| compound | symmetry | method | result | experiment |
|---|---|---|---|---|
| CuZnSeS | R3m, no. 160 | r2SCAN | Cu-3d N(E<sub>F</sub>) per eV per Cu atom 0.69; Zn-3d N(E<sub>F</sub>) per eV per Zn atom 0.040; Se-4p N(E<sub>F</sub>) per eV per Se atom 0.58; S-3p N(E<sub>F</sub>) per eV per S atom 0.76 | - |
| YbPdSn2 | Cmcm | r2SCAN | reflectivity for light of wavelength 450 nm 50 %; reflectivity for light of wavelength 550 nm 53 %; reflectivity for light of wavelength 633 nm 52 %; reflectivity for light of wavelength 650 nm 52 % | - |
| ScRuSbO<sub>6</sub> | P4<sub>2</sub>nm, no. 102 | r2SCAN | enthalpy of formation -2.06 eV/atom | - |
| Ac4Ir2S | R-3m | r²SCAN+rVV10 | Ac-6d N(E<sub>F</sub>) per eV per Ac atom 0.17; Ac-5f N(E<sub>F</sub>) per eV per Ac atom 0.023; Ir-5d N(E<sub>F</sub>) per eV per Ir atom 0.020; S-3p N(E<sub>F</sub>) per eV per S atom 0.012 | - |
| Mn<sub>3</sub>CoPt<sub>12</sub> | P4/mmm, no. 123 | r2SCAN | incompressibility 232 GPa | - |
| TiPtIn<sub>2</sub> | Cmcm, no. 63 | r2SCAN | ρλ product along the least favorable axis 50.8 ×10⁻¹⁶ Ω m² | - |
| Na<sub>2</sub>RhTeO<sub>6</sub> | R3, no. 146 | r2SCAN | mean Bader charge on sodium atoms 0.89 e; mean Bader charge on rhodium atoms 1.64 e; mean Bader charge on tellurium atoms 3.32 e; mean Bader charge on oxygen atoms -1.12 e | - |
| La<sub>2</sub>Rh<sub>3</sub>ZnSn<sub>4</sub> | P-4m2, no. 115 | r2SCAN | La-5d N(E<sub>F</sub>) per eV per La atom 0.76; La-4f N(E<sub>F</sub>) per eV per La atom 0.093; Rh-4d N(E<sub>F</sub>) per eV per Rh atom 0.59; Zn-3d N(E<sub>F</sub>) per eV per Zn atom 0.013; Sn-5s N(E<sub>F</sub>) per eV per Sn atom 0.035; Sn-5p N(E<sub>F</sub>) per eV per Sn atom 0.44 | - |
| Ni<sub>2</sub>ZrGa | P6<sub>3</sub>/mmc, no. 194 | r2SCAN | mean Bader charge on nickel atoms -0.82 e; mean Bader charge on zirconium atoms 1.66 e; mean Bader charge on gallium atoms -0.01 e | - |
| Be<sub>2</sub>(BO<sub>3</sub>)I | R-3c, no. 167 | HSE06 | calculated smallest direct band-gap energy E<sub>g</sub>,dir 4.96 eV; calculated energy gap including spin-orbit interaction 4.60 eV; calculated min. direct gap (incl. SOC) 4.60 eV | - |
| NaMn(CN)3 | R-3 | r2SCAN | m<sub>e</sub>* (DOS) 2.3 m0; effective density of states in the conduction band at 300 K 8.7e+19 cm^-3; spacing of the two lowest conduction bands in the spin channel of the CBM 2.31 eV; effective mass of a hole (m*<sub>h</sub>) 2.6 m0; m*<sub>DOS</sub>,h 2.7 m0; N<sub>v</sub> at 300 K 1.1e+20 cm^-3 | - |
| Ca<sub>2</sub>Ir<sub>2</sub>Sn<sub>3</sub> | C2/m, no. 12 | r2SCAN | ε″ (interband, 0.5 eV) 39; ε″ (interband, 0.75 eV) 23; ε″ (interband, 1 eV) 18; ε″ (interband, 1.25 eV) 17; ε″ (interband, 1.5 eV) 15; ε″ (interband, 2 eV) 15 | - |
| LaNiC | P4<sub>2</sub>/mmc, no. 131 | r2SCAN | unscreened free-electron (Drude) plasma energy 3.43 eV; unscreened plasma energy (minimum over polarisation directions) 1.53 eV; lowest plasmon energy 12.87 eV; solar energy absorption of an opaque layer 51 %; luminous transmittance T<sub>lum</sub> for a 10 nm thin film 32 %; width of the hyperbolic region 0.21 eV | - |
| Pt5AgZn4 | P4/mmm | r2SCAN | V<sub>zz</sub> at the Ag nucleus -3.05 ×10²¹ V/m²; electric field gradient asymmetry η at the silver nucleus 0.00 | - |
| V2O3 | Pbca | r²SCAN+U | distance to the convex hull 25 meV atom⁻¹; mass density 4.98 g/cm^3 | V2O3 (karelianite, R-3c): density = 5.0216 g/cm³ (X-ray density) |
| TmAgP<sub>2</sub>Se<sub>6</sub> | P-31c, no. 163 | r²SCAN+rVV10 | conduction-band effective mass 1.40 m0 | - |